MnPtCu2 (space group No. 139), +1.5% uniaxial strain along [110] by GGA-PBEsol => density of states within about 0.2 eV of the Fermi energy 0.413 states/eV per atom, Fermi-surface average of vF 5.870 10⁵ m/s, spin polarization around the Fermi energy -14.37 %, largest single-site spin moment (m_max) 3.665 μ_B, strain energy per atom 1.602 meV atom⁻¹, uniaxial stress (+ tensile, − compressive) 2.633 GPa
SnGe5N8 (space group No. 216), -1.6% biaxial strain in the (001) plane by r²SCAN => V/N 10.3 Å³/atom
TaMoW2 (space group No. 225) by GGA-PBEsol (remark: doubtful) => Fermi-surface average of vF 8.060 10⁵ m/s
Sc3HfZr2P6 (space group C2/m) by r²SCAN => cell parameter a 6.466 Å, lattice constant b 11.19 Å, unit-cell parameter c 6.495 Å, theoretical density 5.107 g/cm³, average nearest-neighbor distance 2.634 Å, conventional unit cell angle β 109.4 degrees